t-Te | AMSET without the carriers' screening of phonons (r2SCAN's bands fitted to HSE06's, with spin-orbit coupling) | Seebeck coefficient with 10¹⁹ electrons per cm³ at 300 K by AMSET: -100 μV/K | rate at which polar phonons scatter electrons in the pure crystal at 300 K: 5.5 per ps | share of polar phonons in the pure crystal's scattering of electrons at 300 K: 75 %
InTe (space group P63/mmc), temperature: 300, bands: hse06, carriers: electrons, doping: 19 | AMSET without the carriers' screening of phonons (r2SCAN's bands fitted to HSE06's, with spin-orbit coupling) | Seebeck coefficient with 10¹⁹ electrons per cm³ at 300 K by AMSET: -240 μV/K | peak power factor with electrons at 300 K by AMSET: 15.6 μW/(cm K²) | peak power factor with electrons at 300 K by AMSET along the best axis: 18.1 μW/(cm K²) | ratio of the best axis's peak power factor with electrons at 300 K by AMSET to the worst axis's at that doping: 1.3 | peak figure of merit with electrons at 300 K for an assumed lattice: 0.35